Computed values

When (cyclopentadienyl)tris(dimethylamido)hafnium adsorbed on hydroxylated m-HfO₂(1̄11) (2.3 terminal OH/nm², 2.3 bridging OH/nm²) (1.31 nm² slab cell, gas phase at 10 Pa) is calculated with transition-state theory on rev-vdW-DF2//r2SCAN+rVV10 (remark: not checked against measurements), the log10 θ_eq of the intact molecule at 250 °C, neglecting reactions is -9.3.
When the reaction Mo(CO)6 → Mo(CO)5* + CO* at a full inhibitor layer of pyridine (bound by pyridine → C5H4N* + ½ H2; 4.5 per nm²) on bare TiN(100) (1.78 nm² cell, gas at 10 Pa) is calculated with transition-state theory on rev-vdW-DF2//r2SCAN+rVV10 (remark: not checked against measurements; from a constrained structure, not a true saddle; its electronic state is in doubt; the final products' energy is unknown; the inhibitors move aside, over an unknown barrier; with estimated vibrations), the log10 of the site-normalised net rate (s⁻¹) at 150 °C, parallel reactions not considered is -51.7, the log10 of the site-normalised net rate (s⁻¹) at 250 °C, parallel reactions not considered is -42.2 and the log10 of the site-normalised net rate (s⁻¹) at 350 °C, parallel reactions not considered is -35.7.
When the reaction [C7H5O2]* + MoO2Cl2 → Cl* + [C7H5O2]MoO2Cl at a full inhibitor layer of benzoic acid (bound by PhCOOH + OH* → C7H5O2* + H2O; 3.4 per nm²) on amorphous SiO₂ with 4.1 OH/nm² (1.45 nm² slab cell, gas phase at 10 Pa) is calculated with transition-state theory on optB88-vdW//r2SCAN+rVV10 (remark: not checked against measurements; a higher saddle may lie on the way; from a constrained structure, not a true saddle; one patch of a glass that a learned potential made; the slab has a lower form; with estimated vibrations), the E_a(from adsorbed state, 400 °C) in the Arrhenius rate law is 1.60 eV.